Relaxed structures from a DFT study of interstitial Pd at the perfect 60° dislocation in Si (Fd-3m)

They can include metastable forms and reference structures, such as a clean host or a free molecule. Learned potentials proposed many of the starting structures, and made any amorphous part.

The defect in the dipole's cell (PdSi576), relaxed in r2SCAN:
577
Lattice="18.2425 -18.9558 -1.0481 21.6862 18.9558 0.6063 0 0 15.3992" pbc="T T T"
Si 23.819 -0.4 -0.187
Si 25.963 0.445 -0.195
Si 17.619 -2.761 -0.06
Si 19.829 -16.201 0.01
Si 22.113 -15.402 0.023
Si 15.471 -3.597 0.007
Si 22.078 -3.562 -0.025
Si 24.276 -2.74 -0.002
Si 15.486 -15.431 0.065
Si 15.638 -13.08 0.134
Si 22.275 -13.034 0.072
Si 17.843 -12.25 0.088
Si 24.548 -12.27 0.112
Si 17.887 -9.891 0.107
Si 24.591 -9.876 0.109
Si 20.097 -9.087 0.082
Si 13.497 -6.833 0.145
Si 20.042 -6.724 0.051
Si 26.834 -6.651 0.123
Si 15.637 -5.95 0.087
Si 22.251 -5.927 0.051
Si 29.073 -3.323 0.138
Si 11.296 -3.18 0.141
Si 13.538 -9.151 0.174
Si 26.847 -9.075 0.168
Si 29.09 -5.767 0.195
Si 11.339 -9.882 0.341
Si 10.892 -0.932 0.33
Si 31.537 -2.635 0.351
Si 9.126 -6.144 0.48
Si 38.809 -0.423 0.515
Si 32.246 -0.33 0.452
Si 34.517 0.401 0.516
Si 6.912 -6.786 0.602
Si 9.142 -3.858 0.586
Si 34.953 2.736 0.728
Si 4.992 -2.747 0.754
Si 30.798 3.841 0.895
Si 33.026 6.769 0.879
Si 5.438 -0.412 0.968
Si 7.712 0.311 1.037
Si 1.157 0.412 0.975
Si 30.811 6.127 1
Si 29.061 0.885 1.136
Si 8.402 2.621 1.133
Si 28.597 9.863 1.138
Si 28.647 3.137 1.32
Si 10.842 3.293 1.341
Si 10.841 5.747 1.296
Si 26.443 6.804 1.328
Si 13.087 9.066 1.315
Si 26.4 9.125 1.302
Si 24.303 13.065 1.348
Si 17.675 5.914 1.433
Si 24.296 5.934 1.392
Si 13.094 6.639 1.36
Si 19.887 6.71 1.431
Si 19.836 9.073 1.401
Si 15.345 9.864 1.377
Si 22.048 9.877 1.375
Si 22.097 12.236 1.395
Si 15.394 12.258 1.378
Si 17.67 13.023 1.416
Si 24.46 15.417 1.418
Si 15.62 2.727 1.495
Si 22.307 2.749 1.54
Si 17.828 3.549 1.514
Si 24.458 3.582 1.471
Si 17.856 15.391 1.477
Si 20.135 16.189 1.483
Si 13.972 -0.456 1.674
Si 20.535 -0.411 1.725
Si 27.186 -0.302 1.747
Si 16.11 0.39 1.663
Si 22.713 0.408 1.731
Si 18.761 -15.4 1.946
Si 18.741 -3.569 1.884
Si 25.531 -3.5 1.941
Si 14.37 -2.807 1.926
Si 20.921 -2.76 1.875
Si 16.524 -16.237 1.969
Si 18.93 -13.039 2.002
Si 21.168 -12.238 1.997
Si 21.217 -9.871 2.006
Si 16.792 -9.099 2.037
Si 23.454 -9.081 2.023
Si 16.733 -6.745 2.012
Si 23.413 -6.701 1.986
Si 18.916 -5.929 1.968
Si 25.647 -5.885 2.024
Si 12.36 -3.908 2.046
Si 27.777 -2.616 2.001
Si 14.576 -12.263 2.067
Si 14.609 -9.926 2.095
Si 27.973 -9.92 2.112
Si 30.229 -6.622 2.142
Si 12.433 -6.191 2.122
Si 32.519 -5.878 2.249
Si 10.235 -9.164 2.304
Si 32.638 -3.492 2.287
Si 31.179 0.707 2.267
Si 10.227 -6.864 2.366
Si 34.99 -2.76 2.351
Si 35.509 -0.43 2.437
Si 8.124 -2.952 2.546
Si 37.778 0.381 2.456
Si 5.864 -5.966 2.55
Si 5.938 -3.639 2.647
Si 33.957 3.614 2.67
Si 10.846 -0.899 2.775
Si 31.753 2.935 2.762
Si 34.056 5.944 2.774
Si 2.198 -0.4 2.9
Si 4.484 0.404 2.938
Si 8.569 -0.67 2.957
Si 4.957 2.742 2.995
Si 29.717 6.826 2.974
Si 29.697 9.129 3.035
Si 7.302 3.465 3.061
Si 7.421 5.857 3.094
Si 27.556 6.033 3.234
Si 9.709 6.601 3.198
Si 11.962 9.902 3.224
Si 25.311 9.927 3.222
Si 12.149 2.627 3.322
Si 14.285 5.88 3.306
Si 16.52 6.694 3.346
Si 23.191 6.726 3.316
Si 16.482 9.074 3.312
Si 23.137 9.08 3.293
Si 18.721 9.86 3.327
Si 18.775 12.228 3.338
Si 25.346 12.255 3.257
Si 21.016 13.028 3.332
Si 25.559 2.795 3.411
Si 14.395 3.497 3.384
Si 21.173 3.559 3.445
Si 27.653 3.704 3.357
Si 21.006 5.918 3.362
Si 21.2 15.388 3.396
Si 23.441 16.218 3.375
Si 12.687 0.307 3.502
Si 18.989 2.75 3.461
Si 17.217 -0.422 3.629
Si 19.38 0.403 3.621
Si 23.924 -0.391 3.677
Si 26.094 0.487 3.676
Si 22.099 -3.554 3.814
Si 17.621 -2.766 3.796
Si 24.315 -2.74 3.835
Si 19.826 -16.198 3.859
Si 15.469 -15.432 3.901
Si 22.107 -15.395 3.871
Si 22.273 -13.029 3.92
Si 17.841 -12.252 3.935
Si 20.098 -9.085 3.93
Si 20.045 -6.72 3.897
Si 15.636 -5.957 3.942
Si 22.257 -5.922 3.897
Si 15.478 -3.602 3.852
Si 11.219 -2.999 3.855
Si 15.631 -13.078 3.972
Si 24.546 -12.266 3.959
Si 17.887 -9.891 3.955
Si 24.591 -9.873 3.957
Si 26.847 -9.074 4.016
Si 13.509 -6.874 4.049
Si 26.835 -6.649 3.971
Si 29.087 -5.761 4.034
Si 29.075 -3.311 3.982
Si 13.541 -9.184 4.053
Si 11.336 -9.906 4.196
Si 31.504 -2.64 4.195
Si 32.064 -0.306 4.21
Si 9.135 -6.097 4.318
Si 34.409 0.409 4.324
Si 6.922 -6.758 4.444
Si 9.134 -3.799 4.41
Si 38.812 -0.431 4.367
Si 5.019 -2.75 4.622
Si 34.926 2.734 4.56
Si 33.015 6.741 4.736
Si 1.14 0.417 4.817
Si 30.802 3.781 4.77
Si 5.543 -0.424 4.858
Si 30.801 6.08 4.861
Si 7.885 0.289 4.975
Si 8.436 2.626 4.994
Si 28.6 9.889 4.983
Si 26.429 6.846 5.125
Si 26.396 9.159 5.124
Si 10.858 3.3 5.201
Si 10.848 5.75 5.151
Si 24.297 5.941 5.236
Si 13.098 6.638 5.213
Si 13.088 9.063 5.169
Si 15.344 9.863 5.229
Si 22.049 9.876 5.226
Si 22.099 12.236 5.248
Si 15.391 12.256 5.229
Si 24.311 13.059 5.209
Si 15.609 2.727 5.342
Si 28.719 2.972 5.319
Si 24.448 3.587 5.324
Si 17.672 5.911 5.286
Si 19.886 6.707 5.284
Si 19.836 9.072 5.253
Si 17.666 13.018 5.266
Si 17.834 15.383 5.318
Si 24.479 15.414 5.283
Si 20.119 16.184 5.326
Si 22.3 2.754 5.381
Si 17.824 3.543 5.365
Si 13.839 -0.501 5.497
Si 16.005 0.379 5.497
Si 22.71 0.411 5.544
Si 20.545 -0.412 5.554
Si 18.748 -3.572 5.73
Si 20.927 -2.761 5.713
Si 27.247 -0.319 5.675
Si 16.51 -16.233 5.81
Si 18.753 -15.403 5.793
Si 21.165 -12.241 5.848
Si 23.411 -6.705 5.836
Si 18.924 -5.93 5.818
Si 12.287 -3.739 5.809
Si 25.529 -3.508 5.793
Si 14.372 -2.81 5.764
Si 18.926 -13.042 5.851
Si 14.594 -12.276 5.922
Si 21.214 -9.873 5.856
Si 16.798 -9.096 5.887
Si 23.453 -9.085 5.873
Si 16.742 -6.742 5.862
Si 12.384 -6.064 5.938
Si 25.645 -5.89 5.875
Si 27.778 -2.639 5.855
Si 14.627 -9.95 5.955
Si 27.974 -9.914 5.962
Si 30.226 -6.609 5.988
Si 10.238 -9.146 6.144
Si 32.515 -5.866 6.095
Si 32.633 -3.475 6.134
Si 10.219 -6.843 6.205
Si 34.985 -2.754 6.195
Si 35.466 -0.417 6.247
Si 31.375 0.656 6.225
Si 37.757 0.385 6.285
Si 5.882 -5.961 6.407
Si 8.187 -2.951 6.42
Si 29.096 0.874 6.411
Si 5.985 -3.63 6.513
Si 34.003 3.623 6.533
Si 31.816 2.938 6.634
Si 34.074 5.949 6.629
Si 2.179 -0.397 6.725
Si 4.446 0.416 6.745
Si 4.956 2.748 6.835
Si 29.707 6.847 6.813
Si 8.771 -0.727 6.916
Si 7.302 3.481 6.9
Si 7.42 5.868 6.938
Si 29.7 9.147 6.875
Si 9.709 6.608 7.046
Si 27.576 3.883 7.128
Si 27.504 6.166 7.055
Si 23.143 9.083 7.144
Si 11.962 9.911 7.073
Si 25.328 9.904 7.083
Si 25.364 12.242 7.113
Si 12.151 2.595 7.181
Si 25.557 2.795 7.25
Si 14.392 3.486 7.238
Si 14.282 5.872 7.16
Si 21.014 5.915 7.212
Si 16.516 6.691 7.198
Si 23.199 6.73 7.166
Si 16.478 9.072 7.163
Si 18.717 9.859 7.177
Si 18.77 12.227 7.188
Si 21.01 13.025 7.181
Si 21.184 15.385 7.239
Si 23.422 16.222 7.213
Si 18.993 2.749 7.31
Si 21.178 3.555 7.297
Si 17.215 -0.418 7.443
Si 12.751 0.28 7.426
Si 19.39 0.401 7.449
Si 23.814 -0.399 7.511
Si 25.955 0.446 7.499
Si 17.619 -2.761 7.637
Si 19.829 -16.2 7.706
Si 22.113 -15.402 7.72
Si 20.042 -6.724 7.749
Si 22.252 -5.926 7.747
Si 15.471 -3.597 7.706
Si 22.081 -3.562 7.657
Si 24.282 -2.74 7.669
Si 15.487 -15.432 7.764
Si 15.638 -13.081 7.833
Si 22.275 -13.033 7.77
Si 17.843 -12.25 7.787
Si 24.549 -12.269 7.811
Si 17.888 -9.891 7.805
Si 24.592 -9.874 7.808
Si 20.098 -9.087 7.781
Si 13.497 -6.833 7.844
Si 26.837 -6.647 7.822
Si 15.637 -5.95 7.786
Si 29.076 -3.301 7.838
Si 11.297 -3.18 7.842
Si 13.538 -9.151 7.873
Si 26.848 -9.072 7.867
Si 29.089 -5.754 7.888
Si 11.339 -9.881 8.04
Si 10.893 -0.932 8.031
Si 31.523 -2.622 8.058
Si 32.235 -0.318 8.146
Si 9.127 -6.143 8.181
Si 38.811 -0.425 8.204
Si 34.513 0.4 8.216
Si 6.913 -6.786 8.303
Si 9.143 -3.857 8.287
Si 34.954 2.735 8.426
Si 4.992 -2.748 8.454
Si 30.796 3.841 8.594
Si 33.024 6.769 8.577
Si 5.439 -0.412 8.667
Si 7.712 0.311 8.737
Si 1.158 0.412 8.668
Si 30.809 6.127 8.698
Si 8.402 2.621 8.833
Si 28.597 9.864 8.839
Si 29.052 0.897 8.863
Si 28.643 3.148 9.03
Si 10.842 3.293 9.042
Si 10.842 5.747 8.997
Si 26.439 6.812 9.032
Si 13.086 9.066 9.017
Si 26.399 9.131 9.005
Si 24.304 13.064 9.047
Si 17.676 5.914 9.133
Si 24.294 5.937 9.091
Si 13.094 6.639 9.061
Si 19.888 6.71 9.13
Si 19.836 9.073 9.101
Si 15.341 9.871 9.079
Si 22.048 9.876 9.075
Si 22.097 12.236 9.094
Si 15.387 12.269 9.081
Si 17.664 13.024 9.115
Si 24.46 15.416 9.116
Si 15.621 2.727 9.195
Si 22.305 2.749 9.238
Si 17.828 3.548 9.214
Si 24.454 3.585 9.168
Si 17.832 15.393 9.168
Si 20.121 16.189 9.175
Si 13.973 -0.456 9.374
Si 20.528 -0.413 9.422
Si 27.169 -0.295 9.446
Si 16.111 0.389 9.362
Si 22.703 0.406 9.426
Si 18.766 -15.399 9.643
Si 18.745 -3.569 9.578
Si 25.489 -3.506 9.619
Si 14.372 -2.807 9.626
Si 20.926 -2.761 9.564
Si 16.532 -16.235 9.665
Si 18.932 -13.038 9.7
Si 21.169 -12.239 9.696
Si 21.216 -9.871 9.705
Si 16.794 -9.097 9.736
Si 23.453 -9.083 9.722
Si 16.733 -6.744 9.711
Si 23.41 -6.704 9.685
Si 18.917 -5.929 9.667
Si 25.641 -5.886 9.72
Si 12.362 -3.909 9.746
Si 27.709 -2.621 9.663
Si 14.578 -12.26 9.766
Si 14.61 -9.924 9.794
Si 27.973 -9.916 9.812
Si 30.227 -6.611 9.839
Si 12.433 -6.191 9.822
Si 10.235 -9.165 10.004
Si 32.513 -5.862 9.955
Si 32.624 -3.468 9.994
Si 31.189 0.711 9.978
Si 10.228 -6.864 10.066
Si 34.986 -2.755 10.053
Si 35.531 -0.427 10.127
Si 37.793 0.381 10.147
Si 8.124 -2.951 10.246
Si 5.864 -5.965 10.25
Si 5.938 -3.638 10.347
Si 33.966 3.618 10.369
Si 10.846 -0.899 10.476
Si 31.762 2.939 10.457
Si 34.058 5.947 10.472
Si 2.196 -0.399 10.596
Si 4.483 0.405 10.636
Si 8.569 -0.67 10.658
Si 4.956 2.743 10.693
Si 29.717 6.824 10.674
Si 29.697 9.127 10.735
Si 7.302 3.466 10.759
Si 7.421 5.858 10.793
Si 27.552 6.041 10.938
Si 9.709 6.603 10.898
Si 11.961 9.909 10.923
Si 25.31 9.931 10.924
Si 12.149 2.626 11.022
Si 14.286 5.88 11.006
Si 16.52 6.695 11.045
Si 23.19 6.727 11.016
Si 16.482 9.075 11.01
Si 23.136 9.081 10.993
Si 18.721 9.861 11.026
Si 18.774 12.23 11.036
Si 25.345 12.258 10.958
Si 21.015 13.029 11.03
Si 25.552 2.8 11.109
Si 14.395 3.497 11.084
Si 21.172 3.559 11.144
Si 27.645 3.713 11.058
Si 21.005 5.917 11.061
Si 21.194 15.389 11.088
Si 23.437 16.218 11.07
Si 12.688 0.307 11.203
Si 18.989 2.749 11.16
Si 17.217 -0.423 11.329
Si 19.38 0.402 11.321
Si 23.904 -0.391 11.374
Si 26.066 0.49 11.364
Si 22.088 -3.556 11.512
Si 17.627 -2.766 11.495
Si 24.297 -2.74 11.53
Si 19.827 -16.197 11.559
Si 15.494 -15.412 11.599
Si 22.109 -15.394 11.57
Si 22.273 -13.028 11.619
Si 17.849 -12.244 11.634
Si 20.1 -9.083 11.629
Si 20.044 -6.719 11.597
Si 15.637 -5.957 11.641
Si 22.256 -5.923 11.597
Si 15.482 -3.602 11.551
Si 28.904 -3.33 11.648
Si 11.219 -3 11.556
Si 15.642 -13.064 11.671
Si 24.546 -12.265 11.658
Si 17.89 -9.886 11.654
Si 24.59 -9.872 11.657
Si 26.845 -9.069 11.715
Si 13.51 -6.874 11.749
Si 26.833 -6.641 11.671
Si 29.091 -5.756 11.738
Si 13.542 -9.184 11.753
Si 11.336 -9.907 11.896
Si 31.626 -2.563 11.95
Si 32.173 -0.253 11.909
Si 9.135 -6.098 12.018
Si 34.487 0.457 12.018
Si 6.922 -6.759 12.144
Si 9.134 -3.799 12.11
Si 38.816 -0.43 12.065
Si 5.017 -2.749 12.32
Si 34.961 2.767 12.26
Si 33.016 6.74 12.435
Si 1.142 0.418 12.516
Si 30.809 3.778 12.467
Si 5.539 -0.423 12.558
Si 30.802 6.078 12.561
Pd 29.684 -1.312 12.705
Si 7.882 0.29 12.675
Si 8.435 2.627 12.693
Si 28.6 9.888 12.682
Si 26.427 6.85 12.828
Si 26.395 9.162 12.826
Si 10.857 3.301 12.9
Si 10.848 5.752 12.85
Si 24.296 5.942 12.937
Si 13.098 6.641 12.911
Si 13.089 9.067 12.866
Si 15.344 9.866 12.926
Si 22.049 9.877 12.926
Si 22.098 12.238 12.946
Si 15.393 12.26 12.927
Si 24.309 13.061 12.909
Si 15.61 2.727 13.042
Si 28.726 2.957 13
Si 24.444 3.587 13.024
Si 17.672 5.91 12.984
Si 19.886 6.707 12.983
Si 19.836 9.073 12.952
Si 17.668 13.02 12.964
Si 17.841 15.385 13.015
Si 24.475 15.416 12.98
Si 20.124 16.186 13.022
Si 22.297 2.755 13.082
Si 17.825 3.542 13.065
Si 13.841 -0.502 13.197
Si 16.007 0.378 13.197
Si 22.706 0.412 13.247
Si 20.543 -0.413 13.257
Si 27.203 -0.34 13.346
Si 18.751 -3.571 13.433
Si 20.931 -2.761 13.419
Si 16.516 -16.23 13.512
Si 18.757 -15.403 13.495
Si 21.165 -12.243 13.548
Si 23.404 -6.712 13.537
Si 18.925 -5.93 13.518
Si 12.289 -3.74 13.509
Si 25.467 -3.519 13.509
Si 14.374 -2.811 13.463
Si 18.926 -13.042 13.552
Si 14.597 -12.274 13.622
Si 21.212 -9.876 13.557
Si 16.799 -9.095 13.587
Si 23.449 -9.09 13.574
Si 16.742 -6.741 13.563
Si 12.385 -6.065 13.638
Si 25.635 -5.897 13.577
Si 27.702 -2.689 13.589
Si 14.628 -9.949 13.655
Si 27.974 -9.91 13.66
Si 30.234 -6.6 13.692
Si 10.239 -9.147 13.844
Si 32.528 -5.861 13.797
Si 10.219 -6.844 13.904
Si 32.697 -3.472 13.856
Si 35.024 -2.751 13.908
Si 31.417 0.649 13.923
Si 35.488 -0.41 13.95
Si 37.769 0.387 13.989
Si 5.882 -5.96 14.106
Si 8.185 -2.951 14.119
Si 29.101 0.851 14.08
Si 5.982 -3.63 14.211
Si 34.009 3.626 14.233
Si 31.819 2.942 14.337
Si 34.076 5.952 14.33
Si 2.175 -0.395 14.428
Si 4.443 0.417 14.446
Si 4.955 2.748 14.535
Si 29.709 6.844 14.513
Si 8.77 -0.727 14.615
Si 7.302 3.481 14.6
Si 7.42 5.869 14.638
Si 29.7 9.145 14.574
Si 27.509 6.155 14.748
Si 9.709 6.61 14.745
Si 27.582 3.867 14.816
Si 23.142 9.083 14.844
Si 11.964 9.916 14.77
Si 25.327 9.906 14.784
Si 25.363 12.244 14.814
Si 12.151 2.595 14.88
Si 25.558 2.792 14.949
Si 14.391 3.486 14.937
Si 14.282 5.872 14.858
Si 21.014 5.916 14.913
Si 16.516 6.69 14.896
Si 23.199 6.73 14.867
Si 16.479 9.071 14.86
Si 18.718 9.859 14.876
Si 18.771 12.227 14.887
Si 21.011 13.026 14.88
Si 21.186 15.386 14.938
Si 23.422 16.223 14.913
Si 18.993 2.749 15.011
Si 21.177 3.556 14.998
Si 17.215 -0.418 15.146
Si 12.751 0.28 15.125
Si 19.391 0.401 15.153
